First-principles data

monoclinic CoSnO4 (P2/m, No. 10); r2SCAN+U+rVV10; formation energy -1.4 eV per atom
Nd2EuVSe6 (P-3m1); DFT (r2SCAN); formation energy -1.6 eV per atom
orthorhombic Y2MoN3 (Cmcm, No. 63); DFT (r2SCAN); formation energy -1.3 eV per atom
orthorhombic Ag2Be2SnS5 (Pna21, No. 33); r2SCAN+rVV10; formation energy -0.6 eV per atom
monoclinic ZrNO4 (P21/m, No. 11); r2SCAN+rVV10; formation energy -1.9 eV per atom
monoclinic GeSeS (Cc, No. 9); r2SCAN+rVV10; formation energy -0.3 eV per atom
monoclinic Ba3RhSe5 (C2/m, No. 12); DFT (r2SCAN); formation energy -1.7 eV per atom
Zn2Al2O5 (C2/m); DFT (r2SCAN); formation energy -2.6 eV per atom
PtAu2MoO6 (Cmc21); DFT (r2SCAN); formation energy -0.9 eV per atom
monoclinic SrHfPtAu2 (P21/m, No. 11); DFT (r2SCAN); formation energy -0.9 eV per atom
orthorhombic Al2B5 (Pmmm, No. 47), spin-unpolarized; DFT (r2SCAN); formation energy 0.0 eV per atom
Ti3Nb2Mn5 (P-3m1); DFT (r2SCAN); formation energy 0.0 eV per atom
K2Ag4S3 (C2/m); r2SCAN+rVV10; formation energy -0.6 eV per atom
AcCoNi4 (Cmmm); DFT (PBEsol); formation energy -0.1 eV per atom
orthorhombic HfTi2C3 (Immm, No. 71); DFT (r2SCAN); formation energy -1.0 eV per atom
CoSn2O2F3 (C2/m); r2SCAN+U+rVV10; formation energy -1.8 eV per atom